Calculations on the (221) facet of L12 Ni3Ge with DFT (r2SCAN) yield a specific surface energy of 2.04 J/m^2. With DFT (r2SCAN), we obtain for LaGaAs2 in Cmc21 a magnetic moment of 0.00 Bohr magnetons per atom. With Boltzmann equation in the hybrid HSE06, we obtain for BaSr2HgHf2Zr2O12 in C2 (temperature: 300) an average lattice thermal conductivity at 300 K from the Boltzmann transport equation (HSE06) of 1.59 W/(m K), a lattice thermal conductivity along the least conductive direction at 300 K (BTE, HSE06) of 1.41 W/(m K), a κL,max/κL,min at 300 K (HSE06, BTE) of 1.31, a HSE06 average phonon linewidth-to-frequency ratio at 300 K of 5.8 % and an off-diagonal share of the lattice thermal conductivity at 300 K in an HSE06 BTE calculation of 37.70 %. Calculations on Ni3GeO5 in P-31m with r2SCAN+U yield a crystallographic density Dx of 4.81 g/cc and a decomposition energy ΔEd (compound minus competing phases) of 197 meV atom⁻¹.